Computed values

LaCuSb2 in P4/nmm, (001) facet, outermost layer 2 Sb, subsurface La / r²SCAN+rVV10 / work function Φ: 5.40 eV
Ni3Cu in C2/m, (20-1) facet, outermost layer Cu, subsurface Ni / r²SCAN / work function Φ: 4.56 eV
orthorhombic perovskite CaVO3, (010) facet, outermost layer O, subsurface V / r²SCAN / work function Φ: 4.42 eV
In4As3Te in I-42m, (101) facet, outermost layer Te, subsurface In / r²SCAN+rVV10 / work function Φ: 4.51 eV
Cu, (100) facet, outermost layer Cu, subsurface Cu / r²SCAN / work function Φ: 4.56 eV; vs measured: work function = 4.5 eV (single crystal, (100) face)
La5Ir4Sn10 in P4/mbm, (110) facet, outermost layer La, subsurface 4 Sn / r²SCAN / work function Φ: 3.79 eV
AgCr2S4 in Fd-3m, (111) facet, outermost layer a half layer of Cr, subsurface Ag / r²SCAN / work function Φ: 4.74 eV
MgZr2 in R-3m, (0001) facet, outermost layer a half layer of Mg, subsurface Zr / r²SCAN / work function Φ: 3.12 eV